Computed values

r²SCAN gives BaSrZnAs2 [Cmc21] a crystal density of 5.061 g/cm³, a mean nearest-neighbor separation of 2.834 Å, a unit-cell parameter a of 4.423 Å, a lattice parameter b of 17.16 Å, a length of lattice vector c of 7.613 Å and an average distance from the As site to the atoms in its nearest-neighbour shell of 2.999 Å. r²SCAN gives Ta4CoSi [I422] (+1.6% uniaxial strain along [110]) a volume per atom of 15.8 A^3/atom. PBE0 predicts that SnPtS4 [P-3m1] (at 1 GPa) has a calculated E_gap of 2.13 eV. rev-vdW-DF2 predicts that Sb2Te5 [Fdd2] has a hole conductivity effective mass (directional harmonic mean) of 0.504 mₑ. PET-OMat-S (machine-learned potential) gives Pt3Te2 [R32] a c44 of 27.08 GPa, a Poisson's ratio from the Hill-averaged bulk and shear moduli of 0.368, a longitudinal sound velocity vl (polycrystalline) of 3.419 km/s, a polycrystalline transverse sound velocity of 1.564 km/s and a Debye temperature (elastic) of 188.1 K. MACE-MPA-0+D3(BJ) (machine-learned potential) predicts that NaAg3ZrSe4 [P-43m] has a Hill shear modulus of 5.25 GPa, an E_VRH of 15.05 GPa, a c11 of 58.37 GPa, a c12 of 27.82 GPa, a c44 of 2.06 GPa and a Poisson's ratio from the Hill-averaged bulk and shear moduli of 0.434. LDA predicts that CsNa2F3 [Immm] has a calculated E_gap of 5.47 eV. PBEsol gives NiZnGe [Imma] a volume per atom of 14.7 A^3/atom. SevenNet-l3i5 (machine-learned potential) gives tetragonal calcium tungstate (-1.5% uniaxial strain along [001]) an energy relative to the unstrained structure of 0.882 meV per atom and a uniaxial stress σ (positive in tension) of -1.400 GPa. MS2 predicts that WVS3Se [P3m1] (+0.5% biaxial strain in the (0001) plane) has a magnetic moment of 0.15 μB/atom. rMS-RPBEl gives SrCaPdGa [Amm2] a calculated E_gap of 0.00 eV. HSE06 gives Pt3Cu [P4/mmm] a density of states within about 0.2 eV of the Fermi energy of 0.957 states/eV per atom and an avg. Fermi velocity vF of 4.677 10⁵ m/s. PBEsol gives Mg3HgTe4 [P-43m] (+3% uniaxial strain along [001], other dimensions held) (remark: without LO-TO splitting) a highest-frequency Γ mode without LO–TO splitting of 257 cm⁻¹. vdW-DF-cx gives Zr5CN4 [P-6m2] a volume per atom of 12.5 A^3/atom. TASK gives BeHg3S4 [P-43m] an average electron effective mass of 0.17 mₑ. HISS predicts that MgCa3O4 [P-43m] (on the lattice of MgCd3O4) has a calculated E_gap of 5.49 eV.